Task: estimate the RPBE result for H in an interstitial position at the (211) twin GB of C11b MoSi$_{2}$ (areal solute density 1/0.85 nm⁻²) (remark: not checked against measurements).
Answer: segregation energy at the most stable site, relative to an interstitial site in bulk MoSi$_{2}$ (negative = favourable) -0.73 eV

Task: estimate the LDA result for the noncentrosymmetric orthorhombic Pca2₁ polymorph of Hf$_{0.5}$Zr$_{0.5}$O$_{2}$ (Hf$_{16}$Zr$_{16}$O$_{64}$ SQS (one configuration), (001) film, in-plane strain +2% biaxial, single domain, long axis labelled 1, polarization axis labelled 3 with its sense taken from the fluorite parent) (remark: not checked against measurements).
Answer: piezoelectric tensor component e$_{33}$ -2.17 C/m², piezoelectric tensor component e$_{31}$ -2.21 C/m², piezoelectric tensor component e$_{32}$ -1.75 C/m², piezoelectric tensor component e$_{15}$ -0.43 C/m² and piezoelectric tensor component e$_{24}$ 0.59 C/m²

Task: estimate the r2SCAN+rVV10 result for a surface Ga atom (bonded to O and 3 As; 1.4 Å below the surface's top heavy atom; one of 6 alike) of GaAs(110) with 1 ML of OH on Ga and 1 ML of H on As (1 ML = one per top-layer atom of that element) (remark: the surface is metastable, as it has a lower form).
Answer: d_Ga-O 1.82 Å, shortest Ga–As bond 2.44 Å and maximum Ga–As bond length 2.45 Å

Q: What does B2GP-PLYP-D3(BJ)//ωB97X-D3(BJ) give for SbCl$_{5}$ → SbCl$_{4}$ + Cl (gas phase) (remark: not checked against measurements)?
A: The BDE at 0 K is 2.36 eV.

Task: estimate the DD-r2SCAN result for copper at the indium position in bixbyite In$_{2}$O$_{3}$ (space group #206) (In site with 6 O ligands, mean bond length 2.18 Å, net spin moment 2 μB when the charge is 0 and 1 μB when it is -1, metastable geometry at charge -1) (remark: the host also self-traps holes; from an extrapolated curve; such barriers missed their lab check, and real ones can be far lower).
Answer: classical barrier for hole capture at charge state -1 (configuration-coordinate diagram) 0.50 eV

Q: What does r2SCAN+rVV10 give for ferroelectric t-BaTiO$_{3}$(001) (P4mm) between (001)-oriented iridium plates with no voltage across them (17 cation planes thick, ending in TiO2, fcc Ir strained to fit the film, abrupt single-domain model, planes counted from the interface that the polarization points away from) (remark: not checked against measurements)?
A: The out-of-plane polar displacement of cations relative to anions in cation layer 13 is 0.09 Å, the out-of-plane polar displacement of cations relative to anions in cation layer 14 is 0.06 Å, the out-of-plane polar displacement of cations relative to anions in cation layer 15 is 0.07 Å, the out-of-plane polar displacement of cations relative to anions in cation layer 16 is 0.03 Å and the out-of-plane polar displacement of cations relative to anions in cation layer 17 is 0.10 Å.

Q: What does r2SCAN ΔSCF on r2SCAN+rVV10 geometries give for a C atom (in C4H10Al; bonded to 2 H, C and Al; C-C 1.53 Å, C-Al 1.98 Å) of reacted AlEt3 (split into C4H10Al (on Co) and C2H5 (on Co)) on bare Co(0001) slab (coverage 1.19 × 10¹⁴ cm⁻²) (remark: not checked against measurements; other products may be lower; the hole is probably overscreened in this small cell)?
A: The core-level C 1s binding-energy shift (relative to C bonded to 2 H, C and Al in gaseous AlEt3, after adding the adsorbate-free surface's work function) is -0.84 eV and the final-state (screening) part of the C 1s shift (relative to C bonded to 2 H, C and Al in gaseous AlEt3, after adding the adsorbate-free surface's work function) is -1.94 eV.

Task: estimate the GGA-PBEsol result for the Al vacancy on Al-terminated D023 Al3Zr(001) (non-reconstructed surface, lowest-γ termination) (remark: the same calculation in r2SCAN missed its lab check on pure metals' adatoms; this ideal face wouldn't be stable in equilibrium).
Answer: migration activation energy 0.41 eV and total activation energy of diffusion (E$_{form}$ + E$_{mig}$), stoichiometric crystal at 300 °C 0.85 eV

Q: What does r2SCAN on r2SCAN+rVV10 geometries give for Y in place of Hf paired with a vacancy of O at the 180° domain wall on (010) in polar orthorhombic (Pca21) Hf0.5Zr0.5O2 (with the tetragonal pattern kept and the polar layers in register, cations ordered in planes that alternate along c, charge +1, defect at (0, 0, 0) and (0.25, -0.25, 0.25) of the non-polar parent's cell, 3-fold O site, one defect per 53 Å² of wall, wall moving with oxygen staying in its cation tetrahedron) (remark: not checked against measurements; the wall slides freely from some places; a well on the path isn't counted; uncorrected for its images' field, which can attract the wall)?
A: The overall activation energy for the domain wall to cross the defect, easier direction is 0.577 eV and the overall energy barrier for the domain wall to pass the defect, harder direction is 0.640 eV.

Task: estimate the HSE result for Al-V co-doped m-ZrO$_{2}$ (P21/c), 6.25 cat% Al and 6.25 cat% V (zero pressure, one Zr$_{28}$Al$_{2}$V$_{2}$O$_{64}$ SQS) (remark: not checked against measurements).
Answer: average high-frequency dielectric constant ε$_{∞}$ 4.55

Q: What does LAK on r2SCAN geometries give for an O atom (bonded to 2 In and 1 Ga; to 2 In, 1 Ga and 1 Zn without the defect; 2.93 Å from the defect) at an O vacancy (charge +2; the missing O was bonded to 2 In, 1 Ga and 1 Zn; nearest metals Ga at 2.1 Å, In at 2.2 Å, In at 2.7 Å, Zn at 2.9 Å and Ga at 3.1 Å) in amorphous InGaZnO4 of low density (4.75 g/cm³) (remark: such values missed their lab check; a learned potential made the glass; includes a lasting rearrangement of the glass)?
A: The oxygen-17 quadrupolar coupling C_Q is 3.86 MHz.

Task: estimate the harmonic transition-state theory on r2SCAN+rVV10//rev-vdW-DF2 result for breakdown of Al(CH$_{3}$)$_{3}$* into Al(CH$_{3}$)$_{2}$* and CH$_{3}$* on an Rh(111) surface carrying a preadsorbed Cl layer of 6.0 atoms per nm² (lateral cell area: 1.01 nm²) (remark: the same calculation in rev-vdW-DF2 missed its lab check on clean surfaces' barriers; the layer rearranges into a higher form than its reference, and a lower one may exist; the slab's lower magnetic state isn't used; may be too fast, as any rise to the separated fragments isn't counted).
Answer: log10 k$_{f}$(200 °C) in s⁻¹ 11.8, log10 k$_{f}$(300 °C) in s⁻¹ 12.0, log10 k$_{f}$(400 °C) in s⁻¹ 12.0 and log10 of the reactive uptake coefficient at 300 °C, excluding site blocking by the layer 0.0

Task: estimate the rev-vdW-DF2 result for Mo(NH$_{2}$)Cl$_{5}$* → Mo(NH)Cl$_{5}$* + H* on the Mo/N-terminated β-Mo$_{2}$N(001) surface.
Answer: transition-state N–H bond length for the bond being broken 1.44 Å, modulus of the imaginary harmonic frequency of the transition structure on a rigid slab 1253 cm⁻¹, q$_{ads}$(TS), net Bader charge -1.76 e and zero-point energy contribution to the forward activation barrier -0.30 eV

Q: What does RPBE//rev-vdW-DF2 give for Ti(C$_{2}$H$_{4}$)F$_{3}$ adsorbed on the (110) facet of Al$_{3}$Ti with Al as the terminating layer (remark: the same calculation in rev-vdW-DF2 missed its lab check)?
A: The formation energy referenced to solid Ti and gas-phase CH$_{4}$, HF and H$_{2}$ is -3.03 eV.

Task: estimate the transition-state theory on ωB97M-V//r2SCAN+rVV10 result for ZrCl4 adsorbed on amorphous SiO$_{2}$ surface bearing 4.1 OH groups per nm² (slab cell with a surface area of 1.45 nm²) (remark: not checked against measurements; one patch of a glass that a learned potential made; the slab has a lower form).
Answer: E$_{a}$(molecular desorption, 250 °C) in the Arrhenius rate law 1.31 eV, 150 °C rate constant for desorption as the intact molecule, as log10(k/s⁻¹) 1.7, 250 °C rate constant for desorption as the intact molecule, as log10(k/s⁻¹) 4.8, 350 °C rate constant for desorption as the intact molecule, as log10(k/s⁻¹) 6.8 and 450 °C rate constant for desorption as the intact molecule, as log10(k/s⁻¹) 8.2

Q: What does rev-vdW-DF2 give for HCO adsorbed on the Ir (211) facet?
A: The shortest C-Ir distance (adsorbate C, surface Ir) is 1.94 Å, the shortest O-Ir distance (adsorbate O, surface Ir) is 2.10 Å, the C-H bond length of the adsorbed species is 1.11 Å and the C-O bond length of the adsorbed species is 1.27 Å.